{"compound": "NiMg4Y", "space_group": "No. 51", "method": "r2SCAN", "plasma energy ħω_p [eV]": 3.72, "rms electron group velocity at EF [×10⁵ m/s]": 4.79, "product of electrical resistivity ρ and carrier mean free path λ [×10⁻¹⁶ Ω m²]": 17.9, "lowest Drude plasma frequency [eV]": 2.53, "maximum Drude plasma frequency [eV]": 4.52, "figure of merit ρλ along the optimal transport axis [×10⁻¹⁶ Ω m²]": 12.7}
{"compound": "Sc2BaS3", "space_group": "No. 164", "method": "r2SCAN", "plasma energy ħω_p [eV]": 4.03, "rms electron group velocity at EF [×10⁵ m/s]": 5.44, "product of electrical resistivity ρ and carrier mean free path λ [×10⁻¹⁶ Ω m²]": 18.2, "lowest Drude plasma frequency [eV]": 3.64, "maximum Drude plasma frequency [eV]": 4.21, "figure of merit ρλ along the optimal transport axis [×10⁻¹⁶ Ω m²]": 16.4}